CuIn2Bi (R3m) by SevenNet-0 (machine-learned potential) → formation energy 0.06 eV per atom
RuCoSi (P4/nmm), under biaxial strain of +3% in the (001) plane by GGA-PBEsol → lattice constant a 3.614 Å, lattice constant c 5.670 Å, density 8.435 g/cm³, mean distance to the nearest neighbour 2.310 Å, shortest distance from Co to its first shell of neighbours 2.307 Å, longest distance from Co to its first shell of neighbours 2.636 Å
Fe3Sn (P63/mmc), +1% uniaxial strain along [1-100], other dimensions held by PET-OMat-S (machine-learned potential) → energy relative to the unstrained cell 0.823 meV/atom, uniaxial stress, positive in tension 1.885 GPa
ScGaInAlN4 (Pm) by HSE → theoretical band gap 2.89 eV